{"formula": "am-Ga2O3", "case": "O atom (bonded to 3 Ga; 3.38 Å from the defect) at interstitial H (charge +1; as a hydroxyl; nearest metals Ga at 2.3 Å, Ga at 2.4 Å, Ga at 2.5 Å, Ga at 2.7 Å and Ga at 3.1 Å)", "xc": "HSE06 on r2SCAN geometries", "remark": "such values missed their lab check; a learned potential made the glass", "¹⁷O QCC (C_Q) [MHz]": 4.09}
{"formula": "RuYSi", "sg": "Pnma", "case": "structure optimized with r2SCAN, axes chosen so that c > a > b", "xc": "LAK + Boltzmann transport with a constant mean free path", "remark": "the same calculation in r2SCAN missed its lab check; so anisotropic that a polycrystal's value can lie far from the mean", "effective carrier density derived from the magnitude of the averaged Hall coefficient at 295 K [×10²² cm⁻³]": 0.939, "Hall mobility per nm of mean free path at 295 K [cm²/Vs]": 3.87}
{"formula": "W monomer on Ru(0001) with a quarter of the first-layer atoms replaced by Sn", "xc": "transition-state theory on RPBE with PBEsol's prefactor", "remark": "not checked against measurements; the added element's arrangement is assumed", "adatom hop rate per path along the easy diffusion direction at 25 °C [s⁻¹]": 7.3e-19, "adatom hop rate per path along the easy diffusion direction at 100 °C [s⁻¹]": 1e-12, "adatom hop rate per path along the easy diffusion direction at 250 °C [s⁻¹]": 1e-05, "adatom hop rate per path along the easy diffusion direction at 400 °C [s⁻¹]": 0.080}
{"formula": "low quartz (SiO2)", "case": "P substituting for Si paired with F substituting for O, charge state 0", "xc": "DFT-r2SCAN", "remark": "such values missed their lab check", "initial-state ΔBE(O 1s) vs. defect-free crystal (single atom at r = 3.3 Å from defect center) [eV]": 0.08, "initial-state ΔBE(Si 2p) vs. defect-free crystal (single atom at r = 3.3 Å from defect center) [eV]": -0.03, "initial-state ΔBE(O 1s) vs. defect-free crystal (single atom at r = 3.5 Å from defect center) [eV]": -0.11, "initial-state ΔBE(O 1s) vs. defect-free crystal (single atom at r = 3.6 Å from defect center) [eV]": -0.14, "initial-state ΔBE(O 1s) vs. defect-free crystal (single atom at r = 3.8 Å from defect center) [eV]": -0.01, "initial-state ΔBE(O 1s) vs. defect-free crystal (single atom at r = 3.9 Å from defect center) [eV]": 0.03}
{"formula": "aqueous [Zn(SO4)(OH)(H2O)4]⁻", "case": "octahedral, singlet, ligand bound by 1 sulfuryl O; ligand, in any protonation state: sulfate", "xc": "B3LYP-D4/C-PCM with no outer waters", "bond length from Zn to the ligand's sulfuryl O [Å]": 2.105, "zinc–hydroxide bond length [Å]": 1.956, "minimum Zn–O(H2O) bond distance [Å]": 2.208, "longest Zn–OH2 bond length [Å]": 2.235}
{"formula": "monoclinic HfO2", "sg": "P2_1/c", "case": "Mg hopping between interstitial positions, path: the lowest for long-range travel within one plane, charge +2", "xc": "DFT-r2SCAN", "remark": "not checked against measurements", "activation energy for migration [eV]": 2.74}
{"formula": "an O vacancy holding one H in amorphous InGaZnO4 (cooled at 270 K/ps)", "case": "charge -1, with H bonded to Zn at 1.72 Å, In at 1.91 Å, and 2.80 Å from the nearest O", "xc": "DFT-r2SCAN", "remark": "a learned potential made the glass; this method's wavenumbers just missed their lab check", "highest H vibrational frequency in the harmonic approximation [cm^-1]": 1340, "net atomic charge of H from Bader analysis [e]": -0.45}
{"formula": "wurtzite-phase Zn0.67Mg0.33O in which sulfur occupies 2.08% of the anion positions", "case": "fully relaxed, single Zn32Mg16O47S SQS", "xc": "DFT-PBEsol", "remark": "not checked against measurements", "ε_⊥^S (static, E ⊥ c)": 8.07, "clamped static relative permittivity along the c axis": 9.14}
{"formula": "amorphous Al2O3 with 7.2 OH/nm²", "case": "reaction O-H* + HfCpCl3 → O-HfCl3* + CpH (HfCpCl3 = trichloro(cyclopentadienyl)hafnium), 1.11 nm² supercell", "xc": "r2SCAN+rVV10", "remark": "one patch of a glass that a learned potential made; other bonds change too; the slab has a lower form", "length of the Hf-O bond created by the reaction, measured in the product [Å]": 2.11}
{"formula": "reaction Ti(C6H6)* → Ti(cyclo[CCHCHCHCHCH])* + H* on Si-terminated C49-TiSi2(021) (axes a < c < b)", "xc": "RPBE//rev-vdW-DF2", "remark": "this method puts whole depositions too far uphill", "reaction energy E_rxn, non-interacting separate adsorbates [eV]": 0.51}
{"formula": "the first transition state in the aqueous cleavage of the Si-Ge bond of SiHF2-GeH3 (a cluster model of SiGe) by HF", "case": "3 further explicit waters, etchant at 1 mol/L, associative path; at this point: Si-F forms and H transfer", "xc": "B3LYP-D4/C-PCM", "d(Si–Ge) for the bond to the leaving group [Å]": 2.382, "absolute value of the imaginary frequency [cm^-1]": 133, "d(Si–F) of the forming bond [Å]": 2.431, "∠(incoming group···central atom–leaving group) [degrees]": 79}
{"formula": "an isolated pair of neutral S and Br atoms", "case": "lowest electronic state found, spin-unrestricted", "xc": "scalar-relativistic r2SCAN", "net number of unpaired spins at a separation of 0.5 Å": 5, "net number of unpaired spins at a separation of 0.6 Å": 3, "net number of unpaired spins at a separation of 0.7 Å": 3, "net number of unpaired spins at a separation of 0.8 Å": 3, "net number of unpaired spins at a separation of 0.9 Å": 1, "net number of unpaired spins at a separation of 1 Å": 1}